According to r2SCAN+rVV10, hexagonal NaSrAs [P-62m] has a ΔHf of -1.07 eV atom⁻¹.

According to r2SCAN+rVV10, KScTe2 [R-3m] has a lowest zone-centre optical mode frequency of 95 cm^-1 and a highest Γ-point phonon frequency including LO–TO splitting of 252 cm^-1.

At the r2SCAN+rVV10 level, triclinic RbKI2Br4 [P-1] shows a density of 3.90 g/cc and an atomization energy per atom of 2.35 eV atom⁻¹.

At the r2SCAN meta-GGA level, triclinic CaP5 [P-1] shows an average volume per atom of 21.1 Å^3/atom.

According to r2SCAN meta-GGA, NH4Cl3 [P-42m] has a minimum direct band gap in r2SCAN (starting point of the model) of 2.12 eV.

At the r2SCAN meta-GGA level, hexagonal Li2CrP2 [P6_3/mmc] shows a ΔHf of -0.45 eV atom⁻¹.

At the linear response in r2SCAN level, L12 MgAl3 shows a total EPC strength of 0.39.

According to r2SCAN meta-GGA, rhombohedral AlB2C [R-3m] has a calculated E_gap of 0.00 eV.

At the r2SCAN+rVV10 level, monoclinic PdSiSe3 [C2/m] (remark: without LO-TO splitting) shows a highest optical phonon frequency at Γ of 463 cm^-1.

At the GGA-PBEsol level, Li2RhGa [F-43m] shows an electrical resistivity at 300 K of 7.9 μΩ·cm.

At the r2SCAN meta-GGA level, YCuIn [P-62m] shows a magnetization M of 0.00 μ_B/atom.

According to r2SCAN meta-GGA, stillwellite-type BaBPO5 has a density of 4.18 g/cc, an energy relative to competing phases of -24 meV atom⁻¹ and an atomization energy per atom of 6.13 eV atom⁻¹.

At the r2SCAN meta-GGA level, orthorhombic K3TaO4 [Pmn2_1] shows a total (electronic + ionic) dielectric constant of 4.9.

At the r2SCAN, averaged at 300 K level, K2Pb2Ge2O7 [P-3] shows a mean hole effective mass mh* of 3.365 m₀.

According to r2SCAN meta-GGA, orthorhombic LuFeB2 [Pnma] has a current spin polarization (I_maj − I_min)/(I_maj + I_min) of 0.0 %, a lowest Drude plasma frequency in any crystal direction of 0.83 eV, a largest plasma energy ħω_p along any direction of 1.02 eV, a resistivity–MFP product of 78.6 10⁻¹⁶ Ω m², a resistivity times electron mean free path along the axis where the product is smallest of 66.7 10⁻¹⁶ Ω m² and a resistivity × electron MFP, worst axis of 91.8 10⁻¹⁶ Ω m².

According to r2SCAN meta-GGA, La3CuGe2 [Pnma] has an incompressibility of 60 GPa.

At the r2SCAN meta-GGA level, monoclinic GaAlV2O8 [P2] shows a density of 4.83 g/cc and an atomization energy per atom of 5.75 eV atom⁻¹.

According to r2SCAN meta-GGA, orthorhombic TiMoB4 [Immm] has a ΔHf of -0.74 eV atom⁻¹.

According to r2SCAN meta-GGA, triclinic Rb5Na7Lu4F24 [P1] has a calculated direct band gap of 6.14 eV.

At the r2SCAN+rVV10 level, rhombohedral AgSbCl6 [R-3] shows a conduction-band density of states effective mass of 0.72 m₀, an effective electron mass mn* in the direction of lowest mass of 0.75 m₀, an effective electron mass mn* in the direction of largest mass of 0.83 m₀, an interband spacing to the next-higher band at the electron band edge of 4.21 eV, a hole density-of-states effective mass of 14.34 m₀ and a mh* along the lightest direction of 4.65 m₀.

According to GGA-PBEsol, monoclinic Sb5Te4 [C2/m] (wavelength: 633, thickness: 10) has a b* of 0.00, a chroma C* of 0.00, a solar absorptance of a flat surface of 24 %, a light transmittance τv of a layer of thickness 10 nm under daylight illumination of 12 %, a width of the spectral range with hyperbolic behavior of 0.67 eV and a polarization-dependent reflectance difference (633 nm) of 6 points.

According to HSE06 hybrid DFT, orthorhombic La2MgTiO6 [Pmma] has a calculated direct band gap of 4.50 eV.

According to RPBE, cubic SrCa3Pt(100) [Pm-3m] has a RPBE-calculated hydrogen adsorption energy ΔE_H* of -0.31 eV.

According to r2SCAN meta-GGA, RhIrBe2 [Fm-3m] has an average volume per atom of 10.7 Å^3/atom.